Computed values

Ca2Pt3PdSi4 in C222, Ge substituting for Si (site 2 of 3), 1 in 12
functional: r²SCAN+SOC
DOS within ~0.4 eV of EF: 0.421 states/eV per atom

La2ScIr4Ga3 in No. 21, Y_La, 1/6 substitution
functional: PBEsol
DOS within ~0.4 eV of EF: 0.562 states/eV per atom

ZrMn2Pd9 in No. 123, Cd_Pd (site 4 of 4), 1/18 substitution
functional: r²SCAN
DOS within ~0.4 eV of EF: 0.545 states/eV per atom
spin polarisation in the vicinity of the Fermi level: 4.77 %
cell spin magnetic moment: 17.77 Bohr magnetons
largest single-site spin moment (m_max): 4.124 Bohr magnetons

T′-La-438, Pt_Ni (site 1 of 2), 1/6 substitution
functional: SOGGA11
DOS within ~0.4 eV of EF: 0.259 states/eV per atom
cell spin magnetic moment: 2.831 Bohr magnetons
largest single-site spin moment (m_max): 0.809 Bohr magnetons

Ca2Au4AgAl3 in C222, In substituting for Al (5-fold site), 1 in 9
functional: r²SCAN
DOS within ~0.4 eV of EF: 0.391 states/eV per atom

HfMn4Ga in No. 216
functional: r²SCAN
remark: doubtful: the cell may not be fully relaxed
DOS within ~0.4 eV of EF: 1.052 states/eV per atom
spin polarisation in the vicinity of the Fermi level: 8.06 %
largest single-site spin moment (m_max): 1.988 Bohr magnetons

Cu3SbSe4 in No. 121, Ru_Sb, 1/4 substitution
functional: r²SCAN+SOC
DOS within ~0.4 eV of EF: 0.373 states/eV per atom

Ca2Ni3As4 in No. 99, Pb_As (5-fold site), 1/16 substitution
functional: PBEsol
DOS within ~0.4 eV of EF: 0.509 states/eV per atom

ZrTi5Pt4Ni2 in Pm
functional: HSE06
DOS within ~0.4 eV of EF: 0.515 states/eV per atom

ScIr2NiB in No. 123
functional: LDA
remark: doubtful: the average over energy may be far from the value at the Fermi level itself, and can even change the other way
DOS within ~0.4 eV of EF: 0.326 states/eV per atom

TaNbPt14 in P4/mmm, neutral Pt vacancy (site 1 of 5), 32-atom cell
functional: PBEsol
DOS within ~0.4 eV of EF: 0.890 states/eV per atom

UCu5 in No. 216
functional: PBEsol+SOC
DOS within ~0.4 eV of EF: 1.285 states/eV per atom

Mg2BiO4 in No. 141, neutral Bi_Mg, periodic cell with 28 atoms
functional: HISS
DOS within ~0.4 eV of EF: 0.179 states/eV per atom

Cu2AlS3 in No. 9
functional: SCAN+rVV10
DOS within ~0.4 eV of EF: 0.506 states/eV per atom

TiMo6Co in No. 12, neutral Co_Mo (next to 2 Co, 10 Mo and 2 Ti), periodic cell with 24 atoms
functional: r²SCAN
DOS within ~0.4 eV of EF: 0.750 states/eV per atom
spin polarisation in the vicinity of the Fermi level: 6.92 %
cell spin magnetic moment: 8.539 Bohr magnetons
largest single-site spin moment (m_max): 1.937 Bohr magnetons

Ta6WC7 in No. 12, neutral v_C (site 3 of 4), periodic cell with 56 atoms
functional: HSE06
DOS within ~0.4 eV of EF: 0.285 states/eV per atom

cubic Laves phase NbCr2
functional: LDA
DOS within ~0.4 eV of EF: 1.164 states/eV per atom

TaNb12Sb3 in No. 47, Ti_Nb (site 3 of 5), with 8.33% titanium
functional: rev-vdW-DF2
DOS within ~0.4 eV of EF: 0.862 states/eV per atom

MgTi2C in R-3m, neutral Mg-on-Ti antisite, 28-atom cell
functional: r²SCAN
DOS within ~0.4 eV of EF: 0.533 states/eV per atom

Pt2NiCu3 in C2/m
functional: r²SCAN
DOS within ~0.4 eV of EF: 0.644 states/eV per atom

Nb6WC2N5 in No. 1, neutral v_N (site 3 of 5), periodic cell with 28 atoms
functional: r²SCAN
DOS within ~0.4 eV of EF: 0.262 states/eV per atom

CaAu2In in Fm-3m
functional: HSE06
DOS within ~0.4 eV of EF: 0.309 states/eV per atom

CaPdGa2Si in No. 5
functional: HISS
DOS within ~0.4 eV of EF: 0.228 states/eV per atom

LaRuSi2 in No. 11, Ba_La, 1/8 substitution
functional: mBEEF
DOS within ~0.4 eV of EF: 0.401 states/eV per atom

TiIrO4 in No. 31, neutral Ir_Ti, periodic cell with 48 atoms
functional: r²SCAN+SOC
DOS within ~0.4 eV of EF: 0.304 states/eV per atom

In2AlAs3 in No. 164, neutral Al_As (next to 6 In), periodic cell with 24 atoms
functional: r²SCAN
remark: doubtful
DOS within ~0.4 eV of EF: 0.392 states/eV per atom

Sr4Mg3Al in No. 123, neutral Mg_Sr (8-fold site), periodic cell with 32 atoms
functional: BEEF-vdW
DOS within ~0.4 eV of EF: 0.809 states/eV per atom

Ca2Ag4ZnGa3 in No. 115
functional: r²SCAN+D4
DOS within ~0.4 eV of EF: 0.436 states/eV per atom

Mn2Fe3Ni3 in No. 99, neutral v_Mn (next to 4 Fe and 8 Ni), periodic cell with 32 atoms
functional: r²SCAN
DOS within ~0.4 eV of EF: 0.716 states/eV per atom
spin polarisation in the vicinity of the Fermi level: -54.46 %
cell spin magnetic moment: 67.44 Bohr magnetons
largest single-site spin moment (m_max): 3.663 Bohr magnetons

MgIn2VO6 in No. 146, neutral Va_V, periodic cell with 40 atoms
functional: HSE06
DOS within ~0.4 eV of EF: 0.089 states/eV per atom
spin polarisation in the vicinity of the Fermi level: -89.18 %
cell spin magnetic moment: 1 Bohr magnetons
largest single-site spin moment (m_max): 0.282 Bohr magnetons

Mg3Rh3Bi in No. 166
functional: rVV10
DOS within ~0.4 eV of EF: 0.433 states/eV per atom

Ti3AuN in No. 63
functional: HSE06
DOS within ~0.4 eV of EF: 0.509 states/eV per atom